Crystal	Space group	System	Functional	Remark	Result	experiment
VFe	P4/mmm, #123	-	r2SCAN meta-GGA	doubtful	average DOS within approximately ±0.2 eV of the Fermi level 0.772 states/eV per atom; average vF 4.358 10⁵ m/s; spin polarization near EF 1.90 %; highest spin magnetic moment among all atomic sites 2.470 Bohr magnetons	VFe (CsCl type, ordered, Pm-3m): ordered moment = 1.14 μB (for Fe, approximate, derived from sublattice moments of 80% ordered sample)
Ga2B2As3Sb	P3m1	+2% biaxial strain in the (10-10) plane	MS2	-	average DOS within approximately ±0.2 eV of the Fermi level 0.168 states/eV per atom	-
Fe2Pt3Ni2	Cm, #8	-	rMS-RPBEl	-	average DOS within approximately ±0.2 eV of the Fermi level 0.841 states/eV per atom; spin polarization near EF -48.19 %; highest spin magnetic moment among all atomic sites 3.062 Bohr magnetons	-
MnSn2	I4/mcm	+1.6% uniaxial strain along [001]	v2-sregTM	-	average DOS within approximately ±0.2 eV of the Fermi level 0.498 states/eV per atom; spin polarization near EF -27.12 %; highest spin magnetic moment among all atomic sites 2.407 Bohr magnetons	unstrained MnSn2 (tetragonal, I4/mcm): ordered moment = 2.3 μB (for Mn, neutron diffraction)
HfMo3N4	C2/m, #12	uniaxially strained by -1% along [001]	vdW-DF-cx	-	average DOS within approximately ±0.2 eV of the Fermi level 0.355 states/eV per atom	-
ZrTaAg8	C2/m, #12	-	r2SCAN meta-GGA	-	average DOS within approximately ±0.2 eV of the Fermi level 0.426 states/eV per atom; shear modulus (VRH average) 35.42 GPa; VRH Young's modulus 96.65 GPa; VRH Poisson's ratio 0.364; longitudinal sound speed in the polycrystalline material 3.942 km s⁻¹; transverse sound velocity vt of the polycrystalline aggregate 1.821 km s⁻¹	-
Rh2NiAl4	R-3m, #166	-1.5% equibiaxial strain in (0001)	DFT-LDA	-	average DOS within approximately ±0.2 eV of the Fermi level 0.270 states/eV per atom	-
iron monotelluride	Fm-3m, #225	constrained to the GaTe lattice	PBEsol+SOC	-	average DOS within approximately ±0.2 eV of the Fermi level 2.878 states/eV per atom; highest spin magnetic moment among all atomic sites 3.088 Bohr magnetons; magnitude of the largest atomic orbital magnetic moment 0.222 Bohr magnetons	unstrained FeTe (P4/nmm): ordered moment = 2 μB (for Fe, approximate value, slight excess Fe, neutron diffraction)
L12 VPd3	-	-	TPSS	-	average DOS within approximately ±0.2 eV of the Fermi level 1.091 states/eV per atom; spin polarization near EF 85.76 %; highest spin magnetic moment among all atomic sites 1.366 Bohr magnetons	-
Zr2WGe6	C222, #21	-	HSE06 hybrid DFT	-	average DOS within approximately ±0.2 eV of the Fermi level 0.200 states/eV per atom	-
YCo	Cmcm, #63	uniaxially strained by -3% along [100]	WC	-	average DOS within approximately ±0.2 eV of the Fermi level 0.883 states/eV per atom; average vF 1.708 10⁵ m/s; E_strained − E_unstrained 3.097 meV/atom; σ_uniaxial (tensile > 0) -1.734 GPa	-
Ru3Pt2Ag	Cm, #8	-0.5% equibiaxial strain in (001)	DFT (PBEsol)	-	average DOS within approximately ±0.2 eV of the Fermi level 1.113 states/eV per atom; E_strained − E_unstrained 1.223 meV/atom; average in-plane normal stress (+ tensile, − compressive) -2.734 GPa	-
Ti5WRu4	P4/mmm, #123	-	r2SCAN meta-GGA	-	average DOS within approximately ±0.2 eV of the Fermi level 0.432 states/eV per atom; shear modulus (VRH average) 106.7 GPa; VRH Young's modulus 275.9 GPa; elastic stiffness c11 402.0 GPa; elastic stiffness c12 141.3 GPa; elastic stiffness c13 128.2 GPa	-
Zr8W	I4/mmm, #139	-1% equibiaxial strain in (001)	HSE12	-	average DOS within approximately ±0.2 eV of the Fermi level 1.187 states/eV per atom	-
HfTiZr4Si4	P4/m, #83	-1% equibiaxial strain in (001)	r²SCAN+SOC	-	average DOS within approximately ±0.2 eV of the Fermi level 0.833 states/eV per atom; E_strained − E_unstrained 3.293 meV/atom; average in-plane normal stress (+ tensile, − compressive) -2.875 GPa	-
Ta5Au	C2/m, #12	-	r²SCAN+SOC	-	average DOS within approximately ±0.2 eV of the Fermi level 0.741 states/eV per atom	-